GeSi2N4 (space group Pm) by HSE06@PBE => calculated widest gap near the Fermi level 5.011 eV, calculated gap between filled and empty levels 5.011 eV
Au4In7Sn (space group P-43m), lead dopant on an indium site (PbIn) (site 1 of 3), 1 in 14 by DFT-PBE => density of states within about 0.4 eV of the Fermi level 0.384 states/eV per atom
rock-salt RbBr(001) surface (space group Fm-3m), 17.0 Å film by DFT-PBEsol => ionization energy 5.87 eV
Tl3AsSe2S (space group Cm) by GLLB-SC => hole mass (harmonic mean over directions) 0.487 m_e
Pt2Si (space group I4/mmm) by DFT-PBE => density of states within about 0.4 eV of the Fermi level 0.268 states/eV per atom
HfZrO4 (space group P21), Cu substituting for Zr, 1 in 4 by PET-OMat-S (machine-learned potential) => substitution energy 11.30 eV
Mg3HgSTe3 (space group P3m1), neutral oxygen at an interstitial site (O_i), 32-atom cell by HSE06@PBE => calculated widest gap near the Fermi level 1.697 eV, calculated gap between filled and empty levels 1.697 eV
Ag2AlInCl8 (space group P-1) by DFT (LDA) (remark: doubtful) => hole mass (harmonic mean over directions) 2.021 m_e